DFT results

Mg$_{2}$Cd$_{3}$S$_{2}$Se$_{3}$(010) (#8), 6.3 Å film; HISS; ionisation energy: 6.81 eV
Rb$_{2}$OsF$_{2}$Cl$_{4}$ (#12), neutral F self-interstitial, 36-atom cell; r2SCAN; theoretical widest DOS gap near the Fermi level E$_{F}$: 0.639 eV; theoretical occupied-unoccupied gap: 0.000 eV
CaAl$_{2}$O$_{4}$ (#11), Sc atom occupying a Ca lattice site, 1 in 4; LDA; theoretical widest DOS gap near the Fermi level E$_{F}$: 4.200 eV; theoretical occupied-unoccupied gap: 0.000 eV
SrMg$_{9}$Y$_{2}$ (#12), Ca atom occupying a Mg lattice site (site 2 of 3), 1 in 27; r2SCAN; DOS near E$_{F}$ (about ±0.4 eV): 0.760 states/eV per atom
MgRh$_{2}$, slab model of the (10$\bar{1}$0) surface, about 13 Å thick, with Al for the outermost Mg; HSE06; theoretical E$_{gap}$: 0.00 eV
Pt$_{5}$Cu$_{4}$(110) (#139), 11.4 Å film; PET-OMAD-S (machine-learned potential); γ$_{surf}$: 1.94 J/m2
InGa$_{3}$As$_{2}$Sb$_{2}$ (#25), neutral Ga-site vacancy (site 1 of 2), 32-atom cell; PBEsol; DOS near E$_{F}$ (about ±0.4 eV): 0.286 states/eV per atom
Zr$_{2}$Ti$_{2}$N$_{3}$ (#12); PBEsol; elastic-constant Debye temperature T$_{D}$: 647.7 K
Ca$_{2}$AuGa (#225); PBEsol; C$_{44}$: 38.07 GPa; polycrystalline Poisson's ratio ν (Hill average): 0.290; polycrystalline longitudinal sound velocity: 3.650 km s⁻¹; v$_{t}$ (polycrystal): 1.983 km s⁻¹; elastic-constant Debye temperature T$_{D}$: 231.2 K
Li$_{4}$IrO$_{5}$(100) (#87), 9.9 Å film; HSE06 (remark: doubtful: it includes the strain energy of another functional's geometry); γ$_{surf}$: 1.32 J/m2
In$_{4}$GaP$_{3}$Sb$_{2}$ (#119), neutral antisite Sb on the P sublattice (next to 4 In), 30-atom cell, from the pure elements; SOGGA (remark: doubtful: it includes the strain energy of another functional's geometry); E$_{f}$: 0.13 eV
LiSeAsS(010) (#8), 13.2 Å film; LDA (remark: doubtful: it includes the strain energy of another functional's geometry); γ$_{surf}$: 0.31 J/m2
Sr$_{6}$Rh$_{2}$Ag(11$\bar{2}$0) (#162), 7.4 Å film; r2SCAN; γ$_{surf}$: 0.51 J/m2
VTiCN (#160), neutral C-site vacancy (next to 6 V), 32-atom cell, from the pure elements; vdW-DF3-opt1 (remark: doubtful: it includes the strain energy of another functional's geometry); E$_{f}$: -0.08 eV
Rh$_{6}$CoPt$_{2}$, slab model of the (100) surface, about 11 Å thick (on the ordered crystal's own axes), with Ru for the outermost Rh; HSE06; DOS near E$_{F}$ (about ±0.2 eV): 0.572 states/eV per atom; spin polarisation of the electronic states near the Fermi level: -5.18 %; maximum site-projected spin moment: 2.483 Bohr magnetons
chalcopyrite AgAlS$_{2}$; SevenNet-l3i5+D3(BJ) (machine-learned potential); G$_{H}$: 13.80 GPa; modulus of elasticity (Hill average): 38.91 GPa; C$_{11}$: 92.26 GPa; C$_{12}$: 67.37 GPa; C$_{13}$: 63.40 GPa; C$_{33}$: 79.27 GPa